Simulation summary

## reaction CH2CH* → C2H2* + H* on Al-terminated D023-ZrAl3(110)
rev-vdW-DF2 results
breaking C-H bond distance at the TS: 1.42 Å
ν‡ (magnitude of the imaginary frequency, fixed slab): 674 cm⁻¹
transition-state net Bader charge of the adsorbate: -2.00 e
zero-point energy correction to the forward activation energy: -0.17 eV